First-principles data

Formula, Space group, Case, Theory, Result
4H-SiC, P63mc, "interstitial N next to interstitial O, 4H polytype, charge +2, spin 1/2, about Cs symmetry, nucleus: Si with 4 C at 1.86 to 1.97 Å, 2.81 Å from the atom with the most spin, mean of 2 alike", HSE06, atomic spin population (Voronoi partitioning) 0.044 electrons; Ns↑ − Ns↓ in the atom's PAW sphere 0.005 electrons; p-orbital spin population in the atom's PAW sphere 0.025 electrons; Nd↑ − Nd↓ in the atom's PAW sphere 0.005 electrons
sinoite (Si2N2O), -, "silicon vacancy (V_{Si}), charge -3, spin 1/2, about C1 symmetry, nucleus: Si with 3 N at 1.63 to 1.77 Å and 1 O at 1.65 Å, 3.01 Å from the atom with the most spin", r²SCAN on HSE06 geometries, atomic spin population (Voronoi partitioning) -0.003 electrons
diamond cubic Si, Fd-3m, "iron interstitial (Fe_{i}), charge 0, spin 1, about Td symmetry, nucleus: Si with 4 Si at 2.35 to 2.36 Å, 4.72 Å from the atom with the most spin, mean of 4 alike", r²SCAN on HSE06 geometries, atomic spin population (Voronoi partitioning) -0.005 electrons
β-Si3N4, P63/m, "Al on Si's site next to interstitial O, charge 0, spin 1/2, about C1 symmetry, nucleus: Si with 4 N at 1.72 to 1.74 Å, 3.07 Å from the atom with the most spin", DD-PBE0 on HSE06 geometries, atomic spin population (Voronoi partitioning) 0.001 electrons